First-principles data

[one-shot HSE06 on r²SCAN+rVV10 orbitals and geometries] m-ZrO2 (100) slab in vacuum (P21/c, 6 cation layers), with 1 × (O replaced by 2 Cl) on each face per 28 Å² cell (remark: not checked against measurements): surface energy per unit area (mean of both faces, relative to the crystal and free HCl and H2O at 0 K) = 0.90 J m⁻², E_rel w.r.t. bulk monoclinic P21/c, HCl(g) and H2O(g) at 0 K = 258.4 meV per cation, surface reaction energy for HCl on the bare film, per O swapped for 2 Cl with H2O eliminated (negative if downhill) = -1.261 eV, IP − IP_bare (each from the bulk valence band edge and averaged over both faces) = 1.13 eV
[r²SCAN] amorphous InGaZnO4 with a low mass density of 5.53 g cm⁻³, In atom (with a share of the trapped electrons; neighbours O at 2.22, 2.31, 2.36 and 2.43 Å; nearest metal Zn at 2.96 Å; 2.47 Å from the defect) at interstitial H (charge -1; as a hydroxyl; nearest metals Zn at 2.4 Å, In at 2.5 Å, In at 2.5 Å, In at 2.6 Å and Ga at 2.9 Å) (remark: a learned potential made the glass; it may ionize in a larger cell; metals trap two of the electrons, and in HSE06 such forms are almost never as stable as charge +1): gain ΔNs in sphere-integrated s-state occupation, referenced to the same atom in the defect-free system = 0.26
[rev-vdW-DF2] Ru(0001) (clean surface), ordered monolayer of the thiol C11H25NS (R-SH → RS* + ½ H2, R = 11-aminoundecyl), 5.29 molecules per nm², 1 per cell (remark: this kind of calculation missed its lab check): monolayer thickness d between the uppermost atoms of the uncoated substrate and of the molecules, neglecting H = 17.3 Å
[PBEsol + Landauer transport] interstitial O impurity at an asymmetric Σ27 grain boundary in fcc Rh, (1 -4 1)/(-11 -4 5), misorientation 35.4°, site ranked 75 of 146 from the most stable by a learned potential, 1.09 solute atoms per nm² (remark: the same calculation in r2SCAN missed its lab check on pure metals' clean boundaries): segregation-induced change in GB specific resistance = 0.029 fΩ m², area-normalized resistance = 0.484 fΩ m², 1 − T̄ for electrons incident from the (1 -4 1) grain (T̄ = mean transmission probability) = 53.3 %, 1 − T̄ for electrons incident from the (-11 -4 5) grain (T̄ = mean transmission probability) = 52.9 %, Landauer G/A = 1.096 ×10¹⁵ S/m²
[r²SCAN on r²SCAN+rVV10 geometries] adsorbate-free W (110) facet, C atom (in C4H10Ga; bonded to 2 H, C and Ga, and to W of the surface) of reacted GaEt3 (split into C4H10Ga (on W) and C2H5 (on W)), coverage 0.88 per nm² (remark: other products may be lower): ground-state QTAIM charge of C = -0.42 e, net Bader charge of the core-ionized carbon atom, core-hole charge included = -1.18 e, extra electrons in the adsorbate's Bader volumes with the core hole relative to the ground state (overestimate of charge transfer) = 0.65
[RPBE ΔSCF on r²SCAN+rVV10 geometries] bare C54-TiSi2(001), surface Ti atom (bonded to 7 Si, and to N and Ta of the adsorbate; 0.1 Å above the adsorbate-free surface's top heavy atom) beside reacted Ta(NtBu)(NEt2)3 (split into C12H29N3Ta (on Si and Ti) and C4H10N (on Si and Ti)), coverage 0.64 per nm² (remark: its lab check passed, but had no case like this; the thin slab distorts; the surface is metastable, as it has a lower form; other products may be lower): Ti 2p3/2 chemical shift referenced to the substrate's own Ti 2p3/2 line = 0.51 eV
[PBEsol] c-In2O3, interstitial bromine, in the lowest form on its migration path (remark: a rival form or path lies close; not checked against measurements): lowest of the three principal elastic dipole components, charge +1, Fermi level pinned to the VBM (positive = lattice dilation) = 17.0 eV, middle of the three eigenvalues of the elastic dipole P, charge state q = +1, Fermi level pinned at the VBM, P > 0 for expansion = 23.3 eV, maximum principal elastic dipole, charge +1, EF − E_VBM = 0 (positive for expansion) = 32.5 eV
[r²SCAN] monoclinic HfO2 (P21/c, no. 14), strontium–nitrogen defect pair (Sr_Hf–N_O), charge +3, at a 3-fold site of O, C1 symmetry, local vibrational mode: the 2nd highest of 2, mainly a stretch of O-N (remark: its lab check passed, but had no case like this): harmonic frequency ω = 1173 1/cm, harmonic wavenumber after ¹⁴N → ¹⁵N isotopic substitution at the defect N atom = 1150 1/cm, harmonic vibrational frequency with ¹⁸O substituted for ¹⁶O at an O site 1.28 Å from the defect N atom = 1148 1/cm
[r²SCAN] Al3 Pd2 (P-3m1, no. 164), interstitial carbon: Ω_rel (supercell size: 180 sites) = 8.4 Å³, distance from the point-defect atom to the closest aluminum atom = 1.95 Å, Bader charge of the C defect atom = -2.54 e
[r²SCAN on r²SCAN+rVV10 geometries] dehydrated a-SiO2 surface carrying free OH groups (1.4 per nm²) alongside strained, exposed Si atoms, F atom (bonded to Si of the surface) of reacted WF6 (split into F5W (on O) and F (on Si)), coverage 0.69 per nm² (remark: one small patch, and a learned potential made the glass; the surface is metastable, as it has a lower form; other products may be lower): ground-state QTAIM charge of F = -0.83 e, net Bader charge of the core-ionized fluorine atom, core-hole charge included = 0.01 e, extra electrons in the adsorbate's Bader volumes with the core hole relative to the ground state (overestimate of charge transfer) = 0.14
[r²SCAN+rVV10] rutile TiO2 with 5 Hf for Ti in 8 formula units, one quasi-random cell, stress-free, space group Imm2, the ideal rutile cell's axes a ≤ b (remark: not checked against measurements): a = 4.750 Å, cell parameter along the b axis = 4.750 Å, unit-cell dimension c = 3.117 Å, unit-cell volume per formula unit (V/Z) = 35.16 Å³, largest departure of a unit-cell angle from 90° = 0.7 °
[ωB97X-D3(BJ)] gaseous SO(OH)2, name: sulfurous acid: Hirshfeld charge q(OH) per group = -0.04 e, S Hirshfeld charge = 0.44 e, Hirshfeld atomic charge of the O with no bonds to H = -0.35 e